DFT results

an O dangling bond (backed by one Si) near the interface of SiO2 on the polar faces of 4H-SiC, 3.3 Å into the amorphous SiO2 from interface 1, the Si face, (0001), of 4H-SiC against SiO2, total charge +1, reaction: O-H + H in a bond of the channel → bare O + H2
functional: r2SCAN meta-GGA
remark: one path at one site in one model; the bonds that change differ from those named; an end point may not be fully relaxed; the path dips below its start; not checked against measurements
energy of the initial state relative to the neutral dangling bond alone, H2 in the gas and a hole at the valence edge of 4H-SiC: -2.85 eV